BaPdS3 in No. 194 by PBEsol (remark: doubtful: the cell is unstable against strain in DFT) → elastic constant C11 83.37 GPa, elastic constant C12 29.80 GPa, elastic constant C13 27.48 GPa, elastic constant C33 78.17 GPa, elastic constant C44 -13.75 GPa
La2NiO6V in No. 148 by PET-OMat-S (machine-learned potential) (remark: not the ground state) → elastic constant C11 243.7 GPa, elastic constant C12 146.2 GPa, elastic constant C13 101.6 GPa, elastic constant C33 234.6 GPa, elastic constant C44 -30.80 GPa
Cu3Nb4 in No. 139 by PET-OMAD-S (machine-learned potential) → elastic constant C11 238.2 GPa, elastic constant C12 117.7 GPa, elastic constant C13 131.4 GPa, elastic constant C33 222.8 GPa, elastic constant C44 69.16 GPa
InTe2 in No. 164 by MACE-MPA-0 (machine-learned potential) → elastic constant C11 54.16 GPa, elastic constant C12 28.71 GPa, elastic constant C13 29.96 GPa, elastic constant C33 48.92 GPa, elastic constant C44 -9.03 GPa
beta-Zr in No. 229 by r²SCAN (remark: doubtful: the cell is unstable against strain in DFT) → elastic constant C11 74.17 GPa, elastic constant C12 93.59 GPa, elastic constant C44 32.45 GPa
Ga4AlPN6 in R3, on the lattice of Ga4AlBN6 by PET-OMat-S+D3(BJ) (machine-learned potential) → elastic constant C11 325.6 GPa, elastic constant C12 136.4 GPa, elastic constant C13 182.0 GPa, elastic constant C33 432.9 GPa, elastic constant C44 -111.5 GPa
Ca2MgSi2Se7 in P-421m by SevenNet-l3i5 (machine-learned potential) → elastic constant C11 37.17 GPa, elastic constant C12 17.78 GPa, elastic constant C13 7.03 GPa, elastic constant C33 51.50 GPa, elastic constant C44 -0.29 GPa
BPt6Y2 in No. 225 by HSE06 (remark: doubtful: the cell is unstable against strain in DFT) → elastic constant C11 173.1 GPa, elastic constant C12 196.1 GPa, elastic constant C44 -117.4 GPa
MoPtPdCu in F-43m by PBEsol (remark: doubtful: the cell is unstable against strain in DFT) → elastic constant C11 168.6 GPa, elastic constant C12 270.5 GPa, elastic constant C44 76.04 GPa
F6InTi in No. 166 by SevenNet-l3i5 (machine-learned potential) (remark: doubtful: the cell is unstable against strain in DFT) → elastic constant C11 -54.35 GPa, elastic constant C12 199.3 GPa, elastic constant C13 50.84 GPa, elastic constant C33 86.97 GPa, elastic constant C44 -24.48 GPa
Pb2SeTe in P3m1 by r²SCAN → elastic constant C11 41.56 GPa, elastic constant C12 46.25 GPa, elastic constant C13 11.41 GPa, elastic constant C33 48.06 GPa, elastic constant C44 8.88 GPa
Ag2BiLaO2Se2 in No. 99 by SevenNet-0 (machine-learned potential) → elastic constant C11 110.4 GPa, elastic constant C12 57.45 GPa, elastic constant C13 44.34 GPa, elastic constant C33 73.09 GPa, elastic constant C44 -10.56 GPa
TeF6 in Im-3m, at 6 GPa by r2SCAN+D3(BJ) → elastic constant C11 164.3 GPa, elastic constant C12 10.94 GPa, elastic constant C44 -10.82 GPa
Ba2CuO6U in No. 225 by PBEsol (remark: doubtful: the cell is unstable against strain in DFT) → elastic constant C11 46.48 GPa, elastic constant C12 155.8 GPa, elastic constant C44 48.20 GPa
Br3Si in No. 148, on the lattice of SiI3 by PET-OMat-S+D3(BJ) (machine-learned potential) → elastic constant C11 2.14 GPa, elastic constant C12 0.26 GPa, elastic constant C13 -0.61 GPa, elastic constant C33 7.69 GPa, elastic constant C44 -0.69 GPa
AgAu2Sn in No. 160 by SevenNet-0 (machine-learned potential) → elastic constant C11 69.05 GPa, elastic constant C12 71.41 GPa, elastic constant C13 53.35 GPa, elastic constant C33 79.64 GPa, elastic constant C44 -11.57 GPa
CoAu4Mg3 in I4/mmm by SevenNet-l3i5 (machine-learned potential) → elastic constant C11 128.3 GPa, elastic constant C12 53.48 GPa, elastic constant C13 86.90 GPa, elastic constant C33 90.73 GPa, elastic constant C44 37.33 GPa
AlBNa2Se4 in No. 82 by SevenNet-l3i5 (machine-learned potential) → elastic constant C11 68.92 GPa, elastic constant C12 26.69 GPa, elastic constant C13 30.46 GPa, elastic constant C33 33.56 GPa, elastic constant C44 18.24 GPa
HgPb3Te4 in No. 215 by GFN1-xTB (tight binding) → elastic constant C11 55.79 GPa, elastic constant C12 44.43 GPa, elastic constant C44 -10.04 GPa
Ag2HfO6Te in No. 146 by SevenNet-l3i5 (machine-learned potential) → elastic constant C11 160.9 GPa, elastic constant C12 98.68 GPa, elastic constant C13 43.57 GPa, elastic constant C33 77.69 GPa, elastic constant C44 -11.10 GPa
Ca2Co3Au in R-3m by PBEsol → elastic constant C11 173.3 GPa, elastic constant C12 85.60 GPa, elastic constant C13 63.75 GPa, elastic constant C33 167.6 GPa, elastic constant C44 47.89 GPa, Poisson's ratio (Hill average) 0.303
Ga4NAsSb2 in P3m1 by PET-OMat-S (machine-learned potential) → elastic constant C11 -17.44 GPa, elastic constant C12 133.1 GPa, elastic constant C13 32.64 GPa, elastic constant C33 110.1 GPa, elastic constant C44 20.25 GPa
AlAsGa2P2 in No. 139, on the lattice of In2AlP2As by PET-OMAD-S (machine-learned potential) → elastic constant C11 78.95 GPa, elastic constant C12 40.30 GPa, elastic constant C13 21.07 GPa, elastic constant C33 99.17 GPa, elastic constant C44 -1.29 GPa
Bi2CdPb2 in No. 139 by PBEsol (remark: doubtful: the cell is unstable against strain in DFT) → elastic constant C11 20.02 GPa, elastic constant C12 31.04 GPa, elastic constant C13 33.44 GPa, elastic constant C33 63.22 GPa, elastic constant C44 -21.80 GPa